DFT results

Within r2SCAN, Al14Fe3Y2 (space group #194) is found to have a nearest neighbours (Fe–Al) of 2.52 Å, a nearest neighbours (Al–Al) of 2.55 Å and a nearest neighbours (Y–Al) of 2.99 Å.
NaCd6F12 (space group R-3) was studied in r2SCAN, where its states at the Fermi level equals 0.071 per eV per atom.
Within r2SCAN+rVV10, C6H2N14O4 (space group P21/c) is found to have a mean electron mass of 8.30 m_e.
Within HSE06, B2O6Ra2Yb (space group #12) is found to have a theoretical band gap of 1.64 eV.
AlGaSr (space group #187) was studied in r2SCAN, where its plasma frequency equals 3.74 eV, its rms Fermi velocity equals 5.79 ×10⁵ m/s, its resistivity times mean free path equals 21.5 ×10⁻¹⁶ Ω m², its lowest plasma frequency equals 2.67 eV, its highest plasma frequency equals 4.18 eV and its resistivity times mean free path along best axis equals 17.6 ×10⁻¹⁶ Ω m².
Br4CeGdH2 (space group #187) was studied in r2SCAN+rVV10 shifted to the HSE06 gap, where its refractive index at long wavelengths equals 1.91, its electronic permittivity equals 3.65, its refractive index at 589 nm equals 1.94, its birefringence at long wavelengths equals 0.077, its birefringence at 589 nm equals 0.088 and its Abbe number equals 41.
Within r2SCAN, Ag3FeO4 (space group #121) is found to have a Curie temperature of 599 K, a mean field temperature of 731 K, a Curie Weiss temperature of 731 K and a magnon bandwidth of 161 meV.
Cu3Se2TaTe2 (space group #35) was studied in r2SCAN+rVV10, where its hole mass (along a) equals 0.38 m_e, its hole mass (along c) equals 0.53 m_e and its hole mass (along b) equals 0.81 m_e.
Within r2SCAN+U+rVV10, FeTeBr7 (space group P1) is found to have a bulk over shear modulus of 1.76, a longitudinal sound speed of 2.26 km/s, a transverse sound speed of 1.29 km/s, a mean sound speed of 1.43 km/s, a Debye temperature of 133 K and a minimum lattice thermal conductivity of 0.26 W/(m K).
CdFe2I6Cl2 (space group P-3) was studied in r2SCAN+U+rVV10, where its mean electron mass equals 5.00 m_e.
Within r2SCAN+U, CoF6Ra2 (space group #139) is found to have a field gradient Vzz (Ra) of 1.45 ×10²¹ V/m², a field gradient's asymmetry (Ra) of 0.10, a field gradient Vzz (Co) of 9.57 ×10²¹ V/m², a field gradient's asymmetry (Co) of 0.42, a quadrupole coupling size (Co) of 97.2 MHz and a highest NQR line (Co) of 20.5 MHz.
Within r2SCAN+U, FeNaO4Rb2 (space group #5) is found to have an electron density of states mass of 9.8 m_e, an effective density of conduction states at 300 K of 7.7e+20 per cm³, a distance to the next conduction band of its spin of 0.35 eV, a hole mass of 5.2 m_e, a hole density of states mass of 7.7 m_e and an effective density of valence states at 300 K of 5.3e+20 per cm³.